First-principles data

| Crystal | Space group | Case | Theory | Remark | Result |
|---|---|---|---|---|---|
| HfCoGe | Pnma | (001) plane strained biaxially by +1.2% | r2SCAN meta-GGA | - | a 6.522 Å; unit cell dimension b 3.933 Å; c 7.051 Å; ρ 11.39 g/cm^3; mean nearest-neighbour (NN) spacing 2.494 Å; shortest Co nearest-neighbour distance 2.386 Å |
| Mn₂Ru₃Pt₂Ni₃ | P4/mmm | - | PET-OMat-S (machine-learned potential) | without LO-TO splitting | highest Γ-point phonon frequency 244 cm^-1 |